Ag5Cu4 (P-3m1)
functional: SevenNet-0 (machine-learned potential)
energy of formation: 0.1 eV per atom

GaMoO₄F (100) surface (P4/nmm), 6.8 Å film
functional: r²SCAN
electron affinity: 4.6 eV

HfTiSe3Te (P3m1), I substituting for Te, 1 in 4
functional: r²SCAN+SOC
density of states within about 0.4 eV of the Fermi level: 0.430 states/eV per atom

scheelite-type CaMoO₄, point defect Al_Mo, 25% Al
functional: PBEsol
net spin moment of the cell: 3 μB
largest spin moment on one atom: 0.543 μB